Q: What does r2SCAN with HSE06 band edges give for the point defect Mg<sub>Sc</sub> in monoclinic Sr<sub>2</sub>ScSbO<sub>6</sub> (space group #14) (in the growth that favours it most)?
A: The defect formation energy at the valence band maximum (q = 0) is 0.93 eV.

Q: What does r2SCAN with HSE06 band edges give for the point defect C<sub>O</sub> in orthorhombic Tm<sub>3</sub>B<sub>5</sub>O<sub>12</sub> (space group #53) (site 4g at 0.25 0.34 0.25, in the growth that favours it most) (remark: further charges may be stable)?
A: The defect formation energy at the valence band maximum (q = +4) is -3.23 eV and the defect formation energy at the valence band maximum (q = +3) is -1.23 eV.

Task: estimate the r2SCAN with HSE06 band edges result for Cl on O's site in SnTa2O6 (space group C2/c) (site 8f at 0.07 0.08 0.59, in the growth that favours it most).
Answer: defect formation energy at the valence band maximum (q = +1) 0.03 eV

Task: estimate the r2SCAN with HSE06 band edges result for the point defect Ti<sub>Nb</sub> in monoclinic BaAlNbO<sub>5</sub> (space group #15) (in the growth that favours it most) (remark: further charges may be stable).
Answer: defect formation energy at the valence band maximum (q = 0) 1.68 eV and defect formation energy at the valence band maximum (q = -1) 2.84 eV